formula & system & functional & electron affinity (EA) [eV] \\
\hline
Cl6SiZn & free-standing 2D crystal & r2SCAN & 3.5 \\